First-principles data

According to r²SCAN+SOC, Sr6YFe(BO3)6 (space group R-3) has an orbital moment of Fe for c-axis magnetisation of 0.015 μB and an iron orbital moment m_orb for S ∥ a of 0.015 μB.